reaction AsFCl(g) + e⁻ → AsF⁺(g) + Cl(g) + 2e⁻ / B2GP-PLYP-D3(BJ)//ωB97X-D3(BJ) (remark: not checked against measurements) / thermodynamic threshold energy at 0 K 12.53 eV
polar orthorhombic (Pca21) HfO$_{2}$ with N on 3.12% of the anion sites and compensating vacancies on 1.56% of the O sites, at zero stress, Hf$_{32}$O$_{61}$N$_{2}$ supercell without domain walls, tensor axes: 1 long axis, 3 along P (P = 0 in fluorite) / r2SCAN+rVV10 / e33^clamped-ion 0.59 C/m² / e33^int -1.69 C/m² / elastic stiffness coefficient C33, clamped-ion contribution 456 GPa
aqueous [NbO(H3SiO4)(OH)3(H2O)]⁻, distorted octahedral, singlet, ligand bound by 1 O, protonated at O ×3; ligand, in any protonation state: silicate / B3LYP-D4/C-PCM with no outer waters / highest harmonic vibrational frequency 3833 1/cm
amorphous In-Zn-O with In:Zn = 1:1, O atom (bonded to 1 In and 3 Zn; 2.56 Å from the defect) at interstitial H (charge -1; as H on metal; nearest metals Zn at 1.8 Å, In at 1.9 Å, Zn at 2.0 Å, Zn at 3.0 Å and In at 3.1 Å) / r²SCAN (remark: not checked against measurements; a learned potential made the glass; it may ionize in a larger cell; usually not the lowest form at this charge; without the cell's charged background, about 0.2 eV higher per unit of positive charge; with the core hole its sign may differ) / O 1s binding energy shift without final-state effects, relative to the O average in the defect-free film -0.17 eV / O 1s binding energy shift without final-state effects, relative to the same atom in the absence of the defect -0.34 eV
ZnTe (zinc telluride) (space group F-43m, #216), full screw dislocation, b = 1/2⟨110⟩, line direction ⟨110⟩, lowest-energy core found, periodic dislocation dipole, core separation 21 Å / HSE06 on r2SCAN geometries (remark: not checked against measurements) / total dislocation energy per unit length, core plus elastic 0.500 eV/Å
gaseous POF, name: fluorooxophosphorus / ωB97M-V//ωB97X-D3(BJ) / cation relaxation energy (E$_{relaxed}$ − E$_{neutral}$ geometry) -0.16 eV / negative-ion energy change on relaxing from the neutral's geometry -0.24 eV
single gas-phase pair of neutral Mg and Zr atoms, spin treatment: unrestricted, state: lowest found / scalar-relativistic ωB97M-V (remark: unlike r2SCAN's) / difference between the numbers of majority- and minority-spin electrons at 1 Å 0.00 / difference between the numbers of majority- and minority-spin electrons at 1.4 Å 0.00 / difference between the numbers of majority- and minority-spin electrons at 1.5 Å 0.00 / difference between the numbers of majority- and minority-spin electrons at 1.8 Å 0.00
A-type lanthana, Ag interstitial, atoms exchanged with reservoirs of the pure elements / rev-vdW-DF2 with HSE06 band edges (remark: a lower state may be missing; not checked against measurements) / formation energy (E$_{F}$ = E$_{g}$/2) 3.30 eV / ground-state defect charge for E$_{F}$ − E$_{V}$ = E$_{g}$/2 1 e
Si (silicon), Cu interstitial, net spin moment: 0 μB for charge +1, 1 μB for charge 0 / r²SCAN (remark: depends on the cell's size; such values missed their lab check) / photoluminescence linewidth at 0 K for recombination of a conduction-band electron with the defect in charge state +1 0.04 eV / PL band width W(0 K) for hole capture by the 0 state 0.04 eV
elementary step Ir(C$_{2}$H$_{4}$)(CO)$_{3}$* → Ir(CO)$_{3}$* + C$_{2}$H$_{4}$* on IrAl(110) with mixed Al/Ir termination / RPBE//rev-vdW-DF2 (remark: this method puts whole depositions too far uphill) / Δ$_{r}$E for separately adsorbed species -0.54 eV
amorphous In-Ga-Zn oxide (In:Ga:Zn = 5:1:6), O atom (bonded to 4 Zn; 2.77 Å from the defect) at interstitial H (charge -1; as H on metal; nearest metals Zn at 1.7 Å, In at 2.0 Å, In at 2.8 Å, In at 3.0 Å and Zn at 3.1 Å) / r²SCAN (remark: such values missed their lab check; a learned potential made the glass; usually not the lowest form at this charge; the sign means little, as η is near 1) / oxygen-17 quadrupolar coupling C_Q 1.71 MHz / EFG asymmetry parameter η 0.96
SrZrO$_{3}$ with the perovskite structure, (001)-oriented film under -3% biaxial strain, space group P21/m / r2SCAN+rVV10 (remark: not checked against measurements) / strain energy E$_{strain}$ relative to the zero-stress cell 121.1 meV per formula unit / avg. in-plane stress (tensile +, compressive −) -9.3 GPa
Si dangling bond (backed by two Ge and one O) with P in place of the Si near the interface of HfO2/SiO2 on Si0.75Ge0.25(001) strained to Si, lower Si$_{0.75}$Ge$_{0.25}$ (001) face against SiO$_{2}$, interface 4, 0.4 Å into Si$_{0.75}$Ge$_{0.25}$ / r²SCAN (remark: one site in one model; not checked against measurements) / passivation reaction energy (negative if exothermic) exchanging atoms with black P and Si (Fermi level at mid-gap of Si0.75Ge0.25) -0.30 eV
bare Ru(0001), reaction NMe2* → MeN=CH2* + H* (ligand's decomposition on a metal; following HNMe2 → NMe2* + H), 1.01 nm² cell / r2SCAN+rVV10 / zero-point correction to the activation barrier -0.13 eV / ZPE(final state) − ZPE(initial state) -0.12 eV
the gas-phase dissociative ionization e⁻ + MoO2Br2 → MoOBr2 + O⁺ + 2 e⁻ / B2GP-PLYP-D3(BJ)//ωB97X-D3(BJ) (remark: not checked against measurements) / thermodynamic threshold energy at 0 K 20.06 eV
AlAs (aluminum arsenide), Fe incorporated on the Al sublattice, charge state -1, 4 unpaired electrons, free-carrier scattering neglected, defect concentration 1 × 10²⁰ cm⁻³, T = 300 K, RTA / r2SCAN + T-matrix and Boltzmann transport (remark: this method missed its lab check on dopants that give free carriers; the defect's scattering is probably a little low; leaves out scattering by the defect's spin or reorientation) / frequency below which phonons contribute 50% of κ$_{L}$ 1.8 THz / phonon MFP at 50% thermal conductivity accumulation 300 nm